| formula | system | functional | remark | reaction energy relative to the gas-phase molecule and the pristine glass (negative = exothermic) [eV] |
|---|---|---|---|---|
| phosphosilicate glass (PSG) with P:Si = 1:8 (Si$_{32}$P$_4$O$_{74}$ model) | reaction P=O + H2 → P(H)-OH of one molecule with one P=O bond, for one 1.45 Å double bond taken because it yields a low product, the attacked P being bonded to 4 O and the double-bonded O to 1 P | r2SCAN on r2SCAN+rVV10 geometries | the same calculation in r2SCAN+rVV10 missed its lab check on reaction energies; the glass is a bond-switching model | 0.65 |